We ran r2SCAN on NpRh2Si2 (I4/mmm) and found that its shortest Rh–Si bond length is 2.41 angstrom and its shortest Np–Si bond length is 3.13 angstrom.